{"formula": "MgSrBaP2", "sg": "Cm", "xc": "vdW-DF3-opt2", "formation energy per atom [eV atom⁻¹]": -1.07}
{"formula": "AlNi2Ti", "sg": "P4/mmm", "xc": "RPA@r2SCAN", "formation energy per atom [eV atom⁻¹]": -0.48}
{"formula": "ordered Ba0.75Ca0.25", "sg": "P-6m2", "xc": "vdW-DF3-opt1", "formation energy per atom [eV atom⁻¹]": 0.04}
{"formula": "SnCSi6", "sg": "Cm", "xc": "DFT (r2SCAN)", "formation energy per atom [eV atom⁻¹]": 0.29}
{"formula": "ZnHg2CdS4", "sg": "Cm", "xc": "MACE-MPA-0 (machine-learned potential)", "formation energy per atom [eV atom⁻¹]": -0.42}
{"formula": "CaMg3O4", "sg": "Cmmm", "xc": "DFT-PBEsol", "formation energy per atom [eV atom⁻¹]": -2.76}
{"formula": "LuH2S2Cl", "sg": "P21/m", "xc": "PET-MAD-S 1.6 (machine-learned potential)", "formation energy per atom [eV atom⁻¹]": -1.30}
{"formula": "Al2In4As3Sb3", "sg": "P3m1", "xc": "hybrid DFT (HSE06)", "remark": "doubtful: it includes the strain energy of another functional's geometry", "formation energy per atom [eV atom⁻¹]": -0.29}